DFT results

Compound; Space group; System; Functional; Remark; Result
AuAl; Cmcm; In substituting for Al, 1 in 12; PBEsol; -; energy of substitution 0.58 eV
trigonal Mn2Ga2Si(0001) surface; P-3m1, trigonal; 5.0 Å thin film; CHGNet 0.3.0 (machine-learned potential); -; E_surf 0.60 J/m2
L12 TaCo3; -; Ru_Ta, 1 out of 8; LDA; -; DOS near E_F (about ±0.4 eV) 1.151 states/eV per atom
half-Heusler TiPtGe; F-43m, cubic; vanadium substituting for Ti, 1 out of 8; LDA; doubtful: the moment doesn't fit the electron count, so bands are partly filled on this k-mesh; "calculated maximum bandgap in the neighbourhood of the Fermi energy 0.652 eV; calculated ε(lowest unoccupied) − ε(highest occupied) 0.000 eV"